Calculated properties

[rev-vdW-DF2] HfTiPd2W2 in Imm2, +0.75% uniaxial strain along [010]: theoretical band gap = 0.00 eV
[r2SCAN+D3(BJ)-ATM+SOC] TiPdAuIn in F-43m: theoretical band gap = 0.00 eV